First-principles data

Hole carriers in Al2MgCa4Si3O14 (No. 1) was studied in r2SCAN + SOC (remark: The holes are so heavy that they may hop rather than move in bands, which the calculation assumes), where its Seebeck coefficient at 900 K (doping 1e+18 per cm³) equals 766 μV/K, its Seebeck coefficient at 900 K (doping 1e+19 per cm³) equals 567 μV/K, its Seebeck coefficient at 900 K (doping 1e+20 per cm³) equals 368 μV/K and its Seebeck coefficient at 900 K (doping 1e+21 per cm³) equals 165 μV/K.

Within r2SCAN + SOC, CB electrons in TlRb3O3 (No. 14) is found to have a Seebeck coefficient at 900 K (doping 1e+18 per cm³) of -544 μV/K, a Seebeck coefficient at 900 K (doping 1e+19 per cm³) of -347 μV/K and a Seebeck coefficient at 900 K (doping 1e+20 per cm³) of -163 μV/K.

CB electrons in Cu2SiS3 (No. 44) was studied in HSE06 + SOC, where its Seebeck coefficient at 900 K (doping 1e+18 per cm³) equals -633 μV/K, its Seebeck coefficient at 900 K (doping 1e+19 per cm³) equals -456 μV/K, its Seebeck coefficient at 900 K (doping 1e+20 per cm³) equals -263 μV/K and its Seebeck coefficient at 900 K (doping 1e+21 per cm³) equals -101 μV/K.

Within HSE06 + SOC, hole carriers in AuCsTe (No. 51) is found to have a Seebeck coefficient at 900 K (doping 1e+18 per cm³) of 635 μV/K, a Seebeck coefficient at 900 K (doping 1e+19 per cm³) of 438 μV/K, a Seebeck coefficient at 900 K (doping 1e+20 per cm³) of 247 μV/K and a Seebeck coefficient at 900 K (doping 1e+21 per cm³) of 93 μV/K.

Within HSE06 + SOC, hole carriers in Zn2TeSe (No. 156) is found to have a Seebeck coefficient at 900 K (doping 1e+18 per cm³) of 556 μV/K, a Seebeck coefficient at 900 K (doping 1e+19 per cm³) of 360 μV/K, a Seebeck coefficient at 900 K (doping 1e+20 per cm³) of 182 μV/K and a Seebeck coefficient at 900 K (doping 1e+21 per cm³) of 69 μV/K.

Hole carriers in Bi2Pd4Zr3Sb2 (No. 121) was studied in HSE06 + SOC, where its Seebeck coefficient at 900 K (doping 1e+18 per cm³) equals 114 μV/K, its Seebeck coefficient at 900 K (doping 1e+19 per cm³) equals 490 μV/K, its Seebeck coefficient at 900 K (doping 1e+20 per cm³) equals 327 μV/K and its Seebeck coefficient at 900 K (doping 1e+21 per cm³) equals 145 μV/K.

Within HSE06 + SOC, CB electrons in RbZn4B3O9 (No. 13) is found to have a Seebeck coefficient at 900 K (doping 1e+18 per cm³) of -542 μV/K, a Seebeck coefficient at 900 K (doping 1e+19 per cm³) of -345 μV/K and a Seebeck coefficient at 900 K (doping 1e+20 per cm³) of -161 μV/K.

Within r2SCAN + SOC, CB electrons in K2CdCr2O8·2H2O (No. 2) is found to have a Seebeck coefficient at 900 K (doping 1e+18 per cm³) of -806 μV/K, a Seebeck coefficient at 900 K (doping 1e+19 per cm³) of -608 μV/K, a Seebeck coefficient at 900 K (doping 1e+20 per cm³) of -409 μV/K and a Seebeck coefficient at 900 K (doping 1e+21 per cm³) of -211 μV/K.

Hole carriers in InAgF4 (No. 14) was studied in HSE06 + SOC, where its Seebeck coefficient at 900 K (doping 1e+18 per cm³) equals 799 μV/K, its Seebeck coefficient at 900 K (doping 1e+19 per cm³) equals 601 μV/K, its Seebeck coefficient at 900 K (doping 1e+20 per cm³) equals 402 μV/K and its Seebeck coefficient at 900 K (doping 1e+21 per cm³) equals 203 μV/K.

Hole carriers in ScCuCaSeS2 (No. 63) was studied in r2SCAN + SOC (remark: The undoped crystal's own electrons and holes change the coefficient by 10 μV/K or more up to 10¹⁸ per cm³ at 900 K, and the second set's often at heavier doping and lower temperature too. Those values hang on the gap, and on giving electrons and holes the same relaxation time. r2SCAN usually makes a gap too narrow. HSE06 gives these bands a gap of 1.64 eV), where its Seebeck coefficient at 900 K (doping 1e+18 per cm³) equals 534 μV/K, its Seebeck coefficient at 900 K (doping 1e+19 per cm³) equals 508 μV/K, its Seebeck coefficient at 900 K (doping 1e+20 per cm³) equals 315 μV/K and its Seebeck coefficient at 900 K (doping 1e+21 per cm³) equals 130 μV/K.

Within r2SCAN + SOC, holes in Hf2(CN2)N2 (P-3m1) is found to have a Seebeck coefficient at 900 K (doping 1e+18 per cm³) of 757 μV/K, a Seebeck coefficient at 900 K (doping 1e+19 per cm³) of 559 μV/K, a Seebeck coefficient at 900 K (doping 1e+20 per cm³) of 361 μV/K and a Seebeck coefficient at 900 K (doping 1e+21 per cm³) of 175 μV/K.

Within r2SCAN + SOC, hole carriers in K6Si2O7 (No. 14) (remark: The holes are so heavy that they may hop rather than move in bands, which the calculation assumes) is found to have a Seebeck coefficient at 900 K (doping 1e+18 per cm³) of 823 μV/K, a Seebeck coefficient at 900 K (doping 1e+19 per cm³) of 624 μV/K, a Seebeck coefficient at 900 K (doping 1e+20 per cm³) of 426 μV/K and a Seebeck coefficient at 900 K (doping 1e+21 per cm³) of 225 μV/K.